trigonal intermetallic Ta$_3$W$_2$Mo (P3m1) / PBEsol / ΔE$_f$ -0.08 eV atom⁻¹
cubic intermetallic Fe$_7$Rh (Im-3m) / PBEsol / density of states N(E) averaged over approximately E$_F$ ± 0.4 eV 0.873 states/eV per atom / spin polarization near the Fermi level 18.38 % / largest local spin magnetic moment μ$_{spin}$ 2.535 μ_B
orthorhombic intermetallic MnFe$_{14}$Co (Cmmm) / PBEsol / unit-cell parameter a 5.584 Å / b lattice parameter 7.882 Å / unit-cell parameter c 7.884 Å
2H-TaS2 (P63/mmc), Bi substituting for Ta, 25% Bi / HSE06+D3(BJ) / density of states N(E) averaged over approximately E$_F$ ± 0.4 eV 0.517 states/eV per atom
monoclinic Sc$_4$AsTe$_4$ (C2/m) / r2SCAN+SOC / density of states N(E) averaged over approximately E$_F$ ± 0.2 eV 0.335 states/eV per atom
monoclinic Cs$_2$RbKCd$_4$P$_4$ (C2/m) / r²SCAN / average volume per atom 30.9 A^3/atom
monoclinic vanadium boride VB$_3$ (C2/m) / mBEEF / density of states N(E) averaged over approximately E$_F$ ± 0.2 eV 0.186 states/eV per atom
tetragonal intermetallic MnAu$_7$ (I4/mmm), v$_\text{Au}^{0}$ center (site 2 of 3), supercell size: 32 atoms / PBEsol / average nearest-neighbor outward relaxation at the defect site -0.054 Å / greatest distance moved by any host atom 0.111 Å
NbCr6Sn5Ge (P-6m2) / MACE-MPA-0 (machine-learned potential) / ΔE$_f$ 0.23 eV atom⁻¹
tetragonal intermetallic Zr$_5$Ru (P4/mmm), (110) slab, thickness t = 6.9 Å / r²SCAN / surface formation energy 1.64 J m-2
cubic IrAsTe (P2$_1$3), (001) slab, thickness t = 6.2 Å / PBEsol / surface formation energy 1.15 J m-2
cubic intermetallic TiNi$_2$Al (Fm-3m) / r²SCAN / average volume per atom 12.5 A^3/atom